tetragonal TiNb₄C₄ (titanium niobium carbide) [I4/m], (001) surface plane, film 6.7 angstroms in thickness by HSE12s -> vacuum work function 3.5 eV
VPt8 [I4/mmm], (110) surface, 11.7 Å film by r²SCAN -> vacuum work function 5.4 eV
Mg3Si2 [P43212], (100) surface, 7.8 Å film by PBEsol -> vacuum work function 3.9 eV
monoclinic Ni₈Cu₃ intermetallic [C2/m], (100) surface plane, film 3.8 angstroms in thickness by r²SCAN -> vacuum work function 4.7 eV